Sb on Ge's site in Ru2Ge3 in Pbcn (site 8d at 0.07 0.22 0.96, in the growth that favours it most) was studied in r²SCAN with HSE06 band edges, where its formation energy with Fermi level in mid gap equals 0.73 eV.